1. LuY3ZrIn3 [P-6c2]: r2SCAN calculated band gap 0.00 eV
2. Na3YCl6 [R-3]: r2SCAN+rVV10 min. optical phonon freq. 81 cm-1, ω_max(Γ) with LO–TO splitting 305 cm-1, frequency of Na vibrating in phase with its periodic images 167 cm-1
3. MgPt2Ga [Fm-3m, #225]: r2SCAN calculated band gap 0.00 eV
4. Li2AuIn [F-43m, #216]: r2SCAN spectral width of the transparent region above the lowest plasmon frequency 0.00 eV, width of the photon-energy interval showing hyperbolic behaviour 0.00 eV, chroma in the L*a*b* color space 17, lightness L* 94, a* -5, color coordinate b* 16
5. K6Li8Sb3 [P-3m1, #164]: r2SCAN ΔEf -0.49 eV/atom
6. K2TeI4 [P4/mmm]: an independent-particle absorption spectrum (r2SCAN, shifted to HSE06's gap) (remark: by direct transitions alone, 1.62 eV above the indirect gap) optical absorption edge taken at α = 1 μm⁻¹ 3.24 eV
7. Si8B2As4O25 [R3, #146]: r2SCAN+rVV10 ρ_calc 2.79 g cm⁻³, decomposition energy ΔEd (compound minus competing phases) 53 meV per atom, cohesive energy 5.94 eV/atom
8. NdTaO4 [P21/c, #14]: PBEsol (remark: without LO-TO splitting) top zone-centre optical mode 847 cm-1